First-principles data

## amorphous InGaZnO4, O atom (neighbours Ga at 1.89 Å (which has 4 O), Zn at 2.04 Å (4 O), In at 2.19 Å (5 O), In at 2.36 Å (6 O)), defect-free, quenched sample 1
r²SCAN results
remark: not checked against measurements; a learned potential made the glass
O 1s binding energy shift without final-state effects, relative to the O average in the defect-free film: 0.37 eV

## single water molecule incorporated molecularly or as two hydroxyl groups in amorphous indium gallium zinc oxide (In:Ga:Zn = 1:3:2), at a site beside a void where it rests at charge 0 as two hydroxyls, with O bonded to Ga at 1.94 Å, In at 2.32 Å, and O bonded to Ga at 1.89 Å, In at 2.17 Å, Fermi level at the conduction band minimum, against water vapour
r²SCAN results
remark: a learned potential made the glass; not checked against measurements, and a related check on crystals missed; without dispersion; one site in one model
E^f (q = 0): -0.79 eV